Y3Pd (space group Pnma), (010) surface, ending in Y over YPd; r2SCAN; vertical relaxation of surface yttrium (negative towards the centre of the slab) -0.16 Å
NbPSe (space group Immm), (001) surface, ending in Se over Nb; r2SCAN; vertical relaxation of surface selenium (negative towards the centre of the slab) -0.12 Å
Bi5Zr2O12 (space group C2/m), (110) surface, ending in half a plane of BiO2 over O; r2SCAN; vertical relaxation of surface oxygen (negative towards the centre of the slab) -0.10 Å; vertical relaxation of surface bismuth (negative towards the centre of the slab) -0.10 Å
MnSc2O4 (space group Fd-3m), (110) surface, ending in half a plane of O over half a plane of Sc, half a plane of O and MnScO2; r2SCAN+U; vertical relaxation of surface oxygen (negative towards the centre of the slab) -0.08 Å
(110) half-Heusler BiNiSc surface, BiNiSc-terminated, with BiNiSc beneath; r2SCAN; vertical relaxation of surface scandium (negative towards the centre of the slab) -0.16 Å; vertical relaxation of surface nickel (negative towards the centre of the slab) -0.21 Å; vertical relaxation of surface bismuth (negative towards the centre of the slab) 0.21 Å
cordierite (Al$_{4}$Mg$_{2}$Si$_{5}$O$_{18}$), (111) surface, terminated by a half layer of O, with O beneath; r2SCAN; vertical relaxation of surface oxygen (negative towards the centre of the slab) -0.06 Å
MgV4O10·4H2O (space group P-1), (010) surface, ending in O over O and H; r2SCAN+U; vertical relaxation of surface oxygen (negative towards the centre of the slab) -0.01 Å
(100) ordered Hf$_{0.5}$Ti$_{0.5}$N surface (space group P4/mmm, No. 123), terminated by a half layer of HfN, with TiN beneath; r2SCAN; vertical relaxation of surface hafnium (negative towards the centre of the slab) -0.18 Å; vertical relaxation of surface nitrogen (negative towards the centre of the slab) -0.09 Å
(10-1) IrBiO$_{4}$ surface (space group P2$_{1}$/c, No. 14), Bi-terminated, with IrO beneath; r2SCAN; vertical relaxation of surface bismuth (negative towards the centre of the slab) -0.25 Å
diniobium carbide (Nb$_{2}$C) (space group Pbcn, No. 60), (010) surface, Nb$_{2}$C-terminated, with Nb$_{2}$C beneath; r2SCAN; vertical relaxation of surface carbon (negative towards the centre of the slab) -0.15 Å; vertical relaxation of surface niobium (negative towards the centre of the slab) -0.07 Å
(201) FeLi$_{2}$Br$_{4}$ surface (space group Cmmm, No. 65), Br-terminated, with Li$_{2}$FeBr$_{2}$ beneath; r2SCAN+U; vertical relaxation of surface bromine (negative towards the centre of the slab) 0.27 Å
(11-1) Mg$_{3}$MnO$_{8}$B$_{2}$ surface (space group C2/m, No. 12), O-terminated, with O and O beneath; r2SCAN+U; vertical relaxation of surface oxygen (negative towards the centre of the slab) 0.02 Å